First-principles data

Calculations on MgZrIn6 (P4/mmm) with DFT (PBEsol) yield a volume of 22.5 Å³ per atom.